DFT results

Compound & Symmetry & System & Theory & Remark & Result \\
\hline
GaAlP2 & P-4m2 & holes & HSE06 with spin–orbit coupling & - & Seebeck coefficient α for a doping density of 1e+18/cm³ at 600 K 652 μV/K; Seebeck coefficient α for a doping density of 1e+19/cm³ at 600 K 454 μV/K; Seebeck coefficient α for a doping density of 1e+20/cm³ at 600 K 262 μV/K; Seebeck coefficient α for a doping density of 1e+21/cm³ at 600 K 98 μV/K \\
Al1 Ba1 Ga1 O4 & C2 & free holes & HSE06 with spin–orbit coupling & - & Seebeck coefficient α for a doping density of 1e+18/cm³ at 600 K 755 μV/K; Seebeck coefficient α for a doping density of 1e+19/cm³ at 600 K 557 μV/K; Seebeck coefficient α for a doping density of 1e+20/cm³ at 600 K 360 μV/K; Seebeck coefficient α for a doping density of 1e+21/cm³ at 600 K 172 μV/K \\
Cu2 Se1 Sn1 Te3 Zn1 & Cm & free holes & HSE06 with spin–orbit coupling & - & Seebeck coefficient α for a doping density of 1e+18/cm³ at 600 K 86 μV/K; Seebeck coefficient α for a doping density of 1e+19/cm³ at 600 K 302 μV/K; Seebeck coefficient α for a doping density of 1e+20/cm³ at 600 K 158 μV/K; Seebeck coefficient α for a doping density of 1e+21/cm³ at 600 K 66 μV/K \\
As5 Ba8 F1 & I-4 & conduction-band electrons & HSE06 with spin–orbit coupling & - & Seebeck coefficient α for a doping density of 1e+18/cm³ at 600 K -504 μV/K; Seebeck coefficient α for a doping density of 1e+19/cm³ at 600 K -309 μV/K; Seebeck coefficient α for a doping density of 1e+20/cm³ at 600 K -140 μV/K; Seebeck coefficient α for a doping density of 1e+21/cm³ at 600 K -52 μV/K \\
antiperovskite Sr3PbO & Pm-3m & electrons & HSE06 with spin–orbit coupling & - & Seebeck coefficient α for a doping density of 1e+18/cm³ at 600 K 36 μV/K; Seebeck coefficient α for a doping density of 1e+19/cm³ at 600 K -42 μV/K; Seebeck coefficient α for a doping density of 1e+20/cm³ at 600 K -110 μV/K \\
Pt1 Se1 & P4$_{2}$/mmc & conduction-band electrons & r2SCAN with spin–orbit coupling & The undoped crystal's own electrons and holes change the coefficient by 10 μV/K or more up to 10¹⁸ per cm³ at 300 K, up to 10¹⁹ at 600 K and up to 10²⁰ at 900 K, and the second set's often at heavier doping and lower temperature too. Those values, of which some even have their sign reversed, hang on the gap, and on giving electrons and holes the same relaxation time. r2SCAN usually makes a gap too narrow. HSE06 gives these bands a gap of 1.07 eV & Seebeck coefficient α for a doping density of 1e+18/cm³ at 600 K 36 μV/K; Seebeck coefficient α for a doping density of 1e+19/cm³ at 600 K -115 μV/K; Seebeck coefficient α for a doping density of 1e+20/cm³ at 600 K -160 μV/K; Seebeck coefficient α for a doping density of 1e+21/cm³ at 600 K -68 μV/K \\
pyrochlore terbium titanate & - & free holes & r2SCAN with spin–orbit coupling & - & Seebeck coefficient α for a doping density of 1e+18/cm³ at 600 K 780 μV/K; Seebeck coefficient α for a doping density of 1e+19/cm³ at 600 K 582 μV/K; Seebeck coefficient α for a doping density of 1e+20/cm³ at 600 K 384 μV/K; Seebeck coefficient α for a doping density of 1e+21/cm³ at 600 K 188 μV/K \\
alpha-Ga$_{4}$GeO$_{8}$ & C2/m & conduction-band electrons & HSE06 with spin–orbit coupling & - & Seebeck coefficient α for a doping density of 1e+18/cm³ at 600 K -426 μV/K; Seebeck coefficient α for a doping density of 1e+19/cm³ at 600 K -233 μV/K; Seebeck coefficient α for a doping density of 1e+20/cm³ at 600 K -81 μV/K \\
Ba1 O6 Se2 Sr1 & R-3 & free holes & HSE06 with spin–orbit coupling & - & Seebeck coefficient α for a doping density of 1e+18/cm³ at 600 K 709 μV/K; Seebeck coefficient α for a doping density of 1e+19/cm³ at 600 K 511 μV/K; Seebeck coefficient α for a doping density of 1e+20/cm³ at 600 K 314 μV/K; Seebeck coefficient α for a doping density of 1e+21/cm³ at 600 K 131 μV/K \\
natisite-type Na$_{2}$TiGeO$_{5}$ & - & conduction-band electrons & r2SCAN with spin–orbit coupling & - & Seebeck coefficient α for a doping density of 1e+18/cm³ at 600 K -808 μV/K; Seebeck coefficient α for a doping density of 1e+19/cm³ at 600 K -609 μV/K; Seebeck coefficient α for a doping density of 1e+20/cm³ at 600 K -411 μV/K; Seebeck coefficient α for a doping density of 1e+21/cm³ at 600 K -214 μV/K \\
LiBF4 & P3121 & electrons & r2SCAN with spin–orbit coupling & - & Seebeck coefficient α for a doping density of 1e+18/cm³ at 600 K -539 μV/K; Seebeck coefficient α for a doping density of 1e+19/cm³ at 600 K -343 μV/K; Seebeck coefficient α for a doping density of 1e+20/cm³ at 600 K -160 μV/K; Seebeck coefficient α for a doping density of 1e+21/cm³ at 600 K -42 μV/K \\
aluminium thiophosphate (AlPS$_{4}$) & I222 & free holes & r2SCAN with spin–orbit coupling & - & Seebeck coefficient α for a doping density of 1e+18/cm³ at 600 K 728 μV/K; Seebeck coefficient α for a doping density of 1e+19/cm³ at 600 K 529 μV/K; Seebeck coefficient α for a doping density of 1e+20/cm³ at 600 K 332 μV/K; Seebeck coefficient α for a doping density of 1e+21/cm³ at 600 K 146 μV/K \\